the elementary step N₂H₄* ⟶ NH₂NH* + H* on a Ru(0001) surface precovered with 2,3-dimethylbutadiene at 1.3 nm⁻² (1.59 nm² cell, dmbd: 2,3-dimethylbutadiene) was studied in RPBE//rev-vdW-DF2 (remark: any barrier to entering the layer is left out), where its transition-state level on the energy profile, with the gas-phase reactant as zero equals 0.44 eV.
Mg on Al's site next to Zr on Al's site in α-Al2O3 (R-3c) (charge +1, spin 1/2, about C1 symmetry, nucleus: Al with 6 O at 1.85 to 1.95 Å, 3.28 Å from the atom with the most spin) was studied in DD-PBE0 on HSE06 geometries (remark: the sign means little, as η is near 1), where its aluminum-27 nuclear quadrupole coupling eQV_zz/h equals 1.97 MHz.
Zn₂SnO₄ (P₄₁₂₂) doped with W on 6.25% of the Sn sites (7.7×10²⁰ cm⁻³) (neutral dopants arranged periodically, fixed undoped r2SCAN cell, without spin-orbit interaction) was studied in TASK on r²SCAN geometries (remark: the same calculation in HSE06 missed its lab check; the band is ill-defined, so it's taken as rigid; dopant states pin the Fermi level, so the carrier count is an estimate), where its ε_F − ε_v equals 3.499 eV and its blue shift of the absorption edge equals 0.599 eV.
dissociation of Al(Me-amd)(C₂H₅)₂* into Al(C₂H₅)₂* and Me-amd* on Ni₂Al₃(101̄1) with Al termination (Me-amd: N,N'-dimethylacetamidinate) was studied in rev-vdW-DF2 (remark: this method missed its lab check), where its E_a from the adsorbed reactant equals 0.89 eV and its transition-state level on the energy profile, with the gas-phase reactant as zero equals -1.41 eV.
Within r²SCAN on HSE06 geometries, a complex of Y on the Zr site and an O vacancy in HfZrO₄ (#7) (polar orthorhombic phase, Hf and Zr in alternate (001) planes, charge 0, spin 1/2, on the O site with 1 Hf and 2 Zr at a mean 2.11 Å, about C1 symmetry, nucleus: O with 2 Zr at 2.06 to 2.28 Å and 2 Hf at 2.13 to 2.25 Å, 5.48 Å from the atom with the most spin) is found to have a ¹⁷O quadrupole coupling constant of -1.13 MHz and a local spin population from Voronoi analysis of 0.011 electrons.
Within r2SCAN, an O interstitial defect in hexagonal Ti₃SiC₂ (#194) (most stable site, O replaces C and kicks it off its lattice site, O bonded to 6 Ti, displaced C off-lattice) (remark: rough, from a coarse k-mesh) is found to have a relaxation volume ΔV_rel of 4.8 Å^3.
Within PBEsol ΔSCF on r²SCAN+rVV10 geometries, a surface Pd atom (bonded to 9 Pd, and to Zn of the adsorbate; level with the adsorbate-free surface's top heavy atom; one of 3 alike) beside the adsorbed product of the step ZnEt2 → ZnEt* + Et* on bare Pd(111) (coverage 0.95 per nm²) (remark: its lab check passed, but had no case like this; the product may have lower forms) is found to have a BE(Pd 3d5/2) relative to the Fermi edge with single-line experimental calibration of 335.06 eV and a Pd 3d5/2 CLS relative to the substrate component of -0.02 eV.
Within transition-state theory on r²SCAN+rVV10, the etch step (*N)2SiF2 + HF(g) → (*N)SiF3 + *NH (HF breaking the Si-N back bond, with a neighbouring group of the surface as the proton's relay; once the site has reacted with 1 HF) on β-Si₃N₄(101̄0) with surface group densities of 4.5 nm⁻² for NH₂ and 4.5 nm⁻² for NH (cell area 1.32 nm²) (remark: this method missed its lab check on barriers) is found to have a log₁₀ of the barrier-crossing rate (s⁻¹ per free site) from the gas phase at 250 °C and 1 Torr of -2.6, a log₁₀ of the barrier-crossing rate (s⁻¹ per free site) from the gas phase at 600 °C and 1 Torr of -0.4, a base-10 logarithm of the first-order rate constant in s⁻¹ for reaction of the adsorbed reactant at 25 °C of -12.0, a base-10 logarithm of the first-order rate constant in s⁻¹ for reaction of the adsorbed reactant at 250 °C of -1.5 and a base-10 logarithm of the first-order rate constant in s⁻¹ for reaction of the adsorbed reactant at 600 °C of 4.2.
A Cr interstitial defect in hexagonal Ta₅N₆ (#193) was studied in PBEsol on r²SCAN geometries (remark: not checked against measurements), where its solution energy of Cr relative to bulk Cr equals 2.00 eV.
Within PBE0-D3(BJ)/SMD//B3LYP-D4, the aqueous cleavage of the Ge-H bond of Ge(GeH3)3-H (a cluster model of germanium) by NH2O⁻ (3 further explicit waters, etchant at 1 mol/L, an alternative to the lowest path found, associative path) (remark: this method missed its lab check; the vibrations don't confirm a saddle; ωB97M-V's barriers for Ge and SiGe are far above those from measured etch rates) is found to have a Gibbs free energy barrier at 25 °C (largest rise from the reactants or any preceding minimum) of 123.3 kJ/mol.
NH on Al/Co-terminated CoAl(110) with 6.6 preadsorbed AlCl per nm² (supercell area of 0.91 nm²) was studied in rev-vdW-DF2, where its shortest adsorbate-to-substrate N–Al bond distance equals 1.84 Å, its shortest adsorbate-to-substrate N–Co bond distance equals 1.93 Å and its length of the N–H bond in the adsorbed state equals 1.02 Å.
Within PBEsol on HSE06 geometries, Bi on the Sn site in tetragonal rutile SnO₂ (charge 0, spin 1/2, about D2h symmetry) is found to have a net spin magnetization summed over all Bi sites of 0.17 electrons, a net spin magnetization summed over all O sites of 0.74 electrons and a net spin magnetization summed over all Sn sites of 0.09 electrons.
Within r²SCAN molecular dynamics, one impact of a neutral 5 eV F atom on fluorinated monoclinic HfO₂(1̄11) surface with 18.3 F atoms per nm² (polar angle 0°, aim 0.1 Å from highest Hf, trajectory clearing F at 1.8 Å above the top by 0.54 Å and Hf at the top by 0.10 Å, T_slab = 0 K, depth origin at the host's highest atom, positive downward) (remark: one trajectory, not a mean) is found to have a projectile depth d(t = 73.8 fs) of -2.17 Å, a projectile depth d(t = 92.6 fs) of -1.72 Å, a projectile depth d(t = 121 fs) of -1.48 Å, a projectile depth d(t = 148 fs) of -1.07 Å, a projectile depth d(t = 190 fs) of -1.38 Å and a projectile depth d(t = 229 fs) of -1.25 Å.
A K interstitial defect in low quartz (SiO₂) (charge 0, spin 1/2, about C1 symmetry, nucleus: O with 2 Si at 1.60 to 1.61 Å, 3.59 Å from the atom with the most spin, mean of 2 alike) was studied in r²SCAN on HSE06 geometries (remark: this charge is never the stable one), where its ¹⁷O quadrupole coupling constant equals -5.27 MHz and its local spin population from Voronoi analysis equals 0.031 electrons.
An O atom (bonded to 3 In; to 2 In and 1 Zn without the defect; 3.91 Å from the defect) at interstitial H (charge +1; as a hydroxyl; nearest metals Zn at 2.4 Å, Zn at 2.4 Å, In at 2.6 Å, Ga at 2.7 Å and In at 2.9 Å) in amorphous oxide with a metal composition of In:Ga:Zn = 5:1:6 was studied in r2SCAN (remark: such values missed their lab check; a learned potential made the glass; the sign means little, as η is near 1), where its ¹⁷O QCC (C_Q) equals 2.50 MHz and its asymmetry parameter of the nuclear quadrupole interaction equals 0.93.
Within r²SCAN ΔSCF on r²SCAN+rVV10 geometries, a C atom (in C11H24HfN3; bonded to H, 2 C and Hf; one of 5 alike) of reacted HfCp(NMe2)3 (turned into C11H24HfN3 (with H from the slab, on O)) on OH/H-terminated Ge(100)-(2×1) (one of each per dimer, all OH on the same side of the dimer row) (0.78 nm⁻² coverage) (remark: its lab check passed, but had no case like this; other products may be lower) is found to have a binding energy E_b of the carbon 1s level with respect to the vacuum level of the surface without adsorbates (calibrated to one measured line) of 289.21 eV.
Within r²SCAN+rVV10, an O vacancy near the interface of SiO₂ on Si₀.₂₅Ge₀.₇₅(001) at its own lattice constant (0.1 Å into the Si0.25Ge0.75 from interface 1, total charge 0, reaction: Si-Si + HF → Si-F + H-Si) (remark: one path at one site in one model; an end point may not be fully relaxed; the path dips below its start; not checked against measurements) is found to have a forward reaction barrier of 1.73 eV.
Within LAK on r²SCAN geometries, an O atom (bonded to 4 In; 3.57 Å from the defect) at interstitial H (charge -1; as H on metal; nearest metals In at 1.8 Å, Ga at 2.1 Å, In at 2.7 Å, In at 2.9 Å and In at 3.3 Å) in indium gallium oxide (amorphous, 3 In per 1 Ga) (remark: such values missed their lab check; a learned potential made the glass; usually not the lowest form at this charge; the sign means little, as η is near 1) is found to have a ¹⁷O QCC (C_Q) of 2.28 MHz.
Within HSE06, Pd on the Al site in wurtzite AlN (#186) (charge +1, spin 1, about C3v symmetry, nucleus: Al with 4 N at 1.87 to 1.91 Å, 3.02 Å from the atom with the most spin, mean of 3 alike) is found to have an aluminum-27 nuclear quadrupole coupling eQV_zz/h of 4.78 MHz, a nuclear quadrupole coupling asymmetry η of 0.72, a local spin population from Voronoi analysis of 0.001 electrons, an atomic s spin population ρ_s (PAW sphere) of -0.001 electrons, an atomic p spin population ρ_p (PAW sphere) of -0.002 electrons and a d-projected spin magnetization within the atom's PAW sphere of 0.002 electrons.
Diffusion of interstitial O in orthorhombic ZrSi₂ (#63) (along [010], the slowest diffusion direction) was studied in r²SCAN + harmonic transition-state theory (remark: not checked against measurements; an unconverged hop may be higher; most of the impurity would be trapped at vacancies, so a measured diffusivity would be lower), where its log10 of the diffusion coefficient in m²/s at 100 °C equals -25.3, its log10 of the diffusion coefficient in m²/s at 400 °C equals -16.9, its log10 of the diffusion coefficient in m²/s at 800 °C equals -13.0, its apparent activation energy of the diffusion coefficient at 400 °C equals 1.39 eV and its log₁₀ of the diffusivity prefactor in m²/s at 400 °C equals -6.5.
Within r²SCAN on HSE06 geometries, Y on the La site in hexagonal La₂O₃ (charge -1, spin 1/2, about Cs symmetry, nucleus: La with 7 O at 2.35 to 2.83 Å, 3.83 Å from the atom with the most spin, mean of 2 alike) (remark: the defect's images may have set the spin's place) is found to have a local spin population from Voronoi analysis of 0.071 electrons.
MoH2Cp2 adsorbed on Mo(110) precovered with 11.4 O per nm² (supercell area of 1.75 nm²) was studied in r²SCAN+rVV10//rev-vdW-DF2 (remark: the same calculation in rev-vdW-DF2 missed its lab check on clean surfaces; an adsorbate's ring lies on the surface, and has nearly left its metal; an adsorbed state may be short-lived; it may split as it lands; the layer has a lower arrangement that the search missed), where its ΔE_ads relative to the clean surface (positive = weaker adsorption) equals 2.34 eV.
An O atom (bonded to 1 In, 1 Ga and 1 Zn; to 2 In, 1 Ga and 1 Zn without the defect; 2.91 Å from the defect) at interstitial H (charge +1; as a hydroxyl; nearest metals Ga at 2.4 Å, In at 2.6 Å, Zn at 2.7 Å, Ga at 2.9 Å and Zn at 3.4 Å) in low-density amorphous InGaZnO₄ (5.24 g/cm³) was studied in r2SCAN (remark: not checked against measurements; a learned potential made the glass; without the cell's charged background, about 0.2 eV higher per unit of positive charge; with the core hole its sign may differ), where its initial-state O 1s core-level binding energy shift relative to the O average in the defect-free film equals 0.31 eV and its initial-state O 1s core-level shift (CLS) from the same atom's binding energy in the pristine structure equals 0.26 eV.
Within r²SCAN+rVV10//rev-vdW-DF2, solid Ga(py)I3 (molecular crystal, space group P-1, 2 formula units per primitive cell) (remark: the same calculation in rev-vdW-DF2 missed its lab check on differences between like compounds; melting and decomposition are ignored; a very soft mode may overstate the entropy and pressure) is found to have a common logarithm of the equilibrium vapor pressure in Pa at 125 °C of 0.8.
Within RPBE + harmonic transition-state theory on rescaled r²SCAN geometries and vibrations, diffusion of interstitial N in cubic NiSi₂ (#225) (NH₃/H₂ atmosphere at 1 bar per gas, treated as a dilute solid solution with no compound precipitation) (remark: not checked against measurements) is found to have a log10 P (permeability in atoms/m/s, T = 100 °C) of -10.2, a log10 P (permeability in atoms/m/s, T = 400 °C) of 5.2 and a log10 P (permeability in atoms/m/s, T = 800 °C) of 12.4.
an interstitial W in fluorinated silica glass (SiOF) containing 7% F (q = 0, average of the lowest-energy sites of the cells) was studied in DD-PBE0 on r²SCAN geometries (remark: not checked against measurements; the glass is a bond-switching model), where its solution energy relative to an isolated W atom equals -0.89 eV.
Within r2SCAN, an O atom (bonded to 1 Ga and 2 Zn; to 1 Ga and 3 Zn without the defect; 2.85 Å from the defect) at an O vacancy holding one H (charge -1; as H on metal; the missing O was bonded to 1 Ga and 2 Zn; nearest metals Zn at 1.5 Å, Zn at 2.1 Å, Ga at 2.7 Å, Ga at 2.9 Å and Ga at 3.4 Å) in gallium zinc oxide (amorphous, 1 Ga per 1 Zn) (remark: not checked against measurements; a learned potential made the glass; metals trap two of the electrons; without the cell's charged background, about 0.2 eV higher per unit of positive charge; with the core hole its sign may differ) is found to have an initial-state O 1s core-level binding energy shift relative to the O average in the defect-free film of -0.31 eV and an initial-state O 1s core-level shift (CLS) from the same atom's binding energy in the pristine structure of -0.40 eV.
Na_Ga at the perfect basal screw dislocation in hexagonal GaN (#186) (Burgers vector 1/3⟨11-20⟩, line along ⟨11-20⟩, core structure: shuffle set, in the middle of a six-membered ring, one defect per 12.7 Å of line) was studied in r2SCAN (remark: not checked against measurements), where its ε(0/-1) − E_VBM,bulk at the core equals 0.67 eV, its ε(-1/-2) − E_VBM,bulk at the core equals 1.13 eV, its bulk defect level (+1/0) above E_v equals 0.10 eV, its bulk defect level (0/-1) above E_v equals 0.45 eV and its bulk defect level (-1/-2) above E_v equals 0.88 eV.
Within HSE06, an O vacancy holding one H in amorphous In-Hf oxide (In:Hf = 5:1) (10 sampled sites that can trap electrons, Fermi level at the conduction band minimum) (remark: a learned potential made the glass; not checked against measurements) is found to have a percentage of sites whose stable charge state is +1 of 100 %.
Within HSE06, a Ni interstitial defect in zinc-blende ZnS is found to have a closest nickel–sulfur distance, charge state +2 of 2.30 Å and a closest nickel–sulfur distance, charge state +1 of 2.34 Å.
Within optB88-vdW//rev-vdW-DF2, the reaction Ir(EtCp)(cod)* → Ir(cod)* + (EtCp)* on Ir(211) precovered with 5.5 H per nm² (1.82 nm² cell, cod: 1,5-cyclooctadiene) (remark: the same calculation in rev-vdW-DF2 missed its lab check on clean surfaces' barriers; the barrier may be far too high, as the path may not begin at the reactant's lowest pose; the clean surface was searched harder than the layer; DFT didn't follow the whole path; it binds differently on the clean surface) is found to have an E_TS(covered) − E_TS(clean), both relative to the gas phase of 3.11 eV.
Within DD-r²SCAN, a complex of N on the O site and Sn on the Ga site in β-Ga₂O₃ (charge-state-specific ground-state geometry) (remark: its two charges lie on unlike sites or axes; not checked against measurements) is found to have a charge-state transition level (+/0) referenced to the VBM of 2.57 eV, a pressure coefficient of ε(+1/0) − E_V of 4 meV/GPa and a pressure coefficient of the (+1/0) transition level relative to the conduction band, as depth below the CBM of 41 meV/GPa.